Computed values

Crystal & Space group & Functional & Calculated largest E$_g$ near the Fermi energy [eV] & Calculated E$_{LUMO}$ − E$_{HOMO}$ [eV] & Highest spin moment of any atom [Bohr magnetons] \\
\hline
Li3Tl12SF14 & P1 & HSE06 & 1.798 & 0.114 & 0.391 \\